Computed values

wurtzite GaN with 4.17% Zn and 2.08% Ta on the cation sublattice, zero pressure, single Ga45Zn2TaN48 SQS realization, uniform (no nucleation or domain walls) switching through the layered hexagonal structure by r2SCAN+rVV10 (remark: this method missed its lab check; real films switch at far lower fields) → intrinsic Ec from the steepest slope of the path (forward) 37.1 MV/cm, homogeneous-switching coercive field from the path's steepest slope, backward 37.0 MV/cm
polar orthorhombic (Pca21) HfO2 with Sr on 3.12% of the cation sites and compensating vacancies on 1.56% of the O sites, (111) film at -3% biaxial strain, one quasi-random Hf31SrO63 cell, uniform polarization reversal through the tetragonal structure by GGA-PBEsol (remark: the same calculation in r2SCAN+rVV10 missed its lab check; the tetragonal structure is no minimum here, so the path may pass by others; real films switch at far lower fields) → intrinsic Ec from the steepest slope of the path (forward) 23.1 MV/cm, homogeneous-switching coercive field from the path's steepest slope, backward 19.1 MV/cm
wurtzite GaN doped with 16.7% La on the cation sites, zero pressure, single Ga40La8N48 SQS realization, uniform (no nucleation or domain walls) switching through the layered hexagonal structure by r²SCAN (remark: the same calculation in r2SCAN+rVV10 missed its lab check; real films switch at far lower fields) → intrinsic Ec from the steepest slope of the path (forward) 33.1 MV/cm, homogeneous-switching coercive field from the path's steepest slope, backward 32.9 MV/cm
polar orthorhombic (Pca21) ZrO2 with Ca on 3.12% of the cation sites and compensating vacancies on 1.56% of the O sites, (111) film at 0% biaxial strain, one quasi-random Zr31CaO63 cell, uniform polarization reversal with oxygen crossing the cation planes, through Pbcm by DFT-LDA (remark: the same calculation in r2SCAN+rVV10 missed its lab check; real films switch at far lower fields) → intrinsic Ec from the steepest slope of the path (forward) 17.3 MV/cm, homogeneous-switching coercive field from the path's steepest slope, backward 15.4 MV/cm
wurtzite GaN doped with 50% Sc on the cation sites, biaxially strained (+3%) (0001) film, single Ga24Sc24N48 SQS, coherent polarization reversal through the layered hexagonal phase by r²SCAN (remark: the same calculation in r2SCAN+rVV10 missed its lab check; real films switch at far lower fields) → intrinsic Ec from the steepest slope of the path (forward) 8.9 MV/cm, homogeneous-switching coercive field from the path's steepest slope, backward 8.7 MV/cm
Gd,Ta-codoped polar orthorhombic HfO2 (Pca2₁) with 6.25% Gd and 6.25% Ta on the cation sites, stress-free boundary conditions, one quasirandom Hf28Gd2Ta2O64 simulation cell, whole-cell polarization switching that swaps polar and spacer layers by r²SCAN (remark: the same calculation in r2SCAN+rVV10 missed its lab check; another path to the same state is lower; real films switch at far lower fields) → intrinsic Ec from the steepest slope of the path (forward) 14.0 MV/cm, homogeneous-switching coercive field from the path's steepest slope, backward 15.4 MV/cm
wurtzite-type AlN with indium on 16.7% of the cation sites, filling adjoining basal planes sequentially, stress-free conditions, Al40In8N48 computational cell, concerted polarization reversal of the whole cell via the layered hexagonal geometry by r2SCAN+rVV10 (remark: this method missed its lab check; real films switch at far lower fields) → intrinsic Ec from the steepest slope of the path (forward) 36.5 MV/cm, homogeneous-switching coercive field from the path's steepest slope, backward 36.5 MV/cm
iron-doped Hf0.5Zr0.5O2 in the polar Pca2_1 phase, Fe on 6.25% of cation sites with compensating V_O on 1.56% of O sites, stress-free boundary conditions, one quasirandom Hf15Zr15Fe2O63 simulation cell, whole-cell polarization switching that swaps polar and spacer layers by GGA-PBEsol (remark: the same calculation in r2SCAN+rVV10 missed its lab check; another path to the same state is lower; real films switch at far lower fields) → intrinsic Ec from the steepest slope of the path (forward) 14.7 MV/cm, homogeneous-switching coercive field from the path's steepest slope, backward 12.8 MV/cm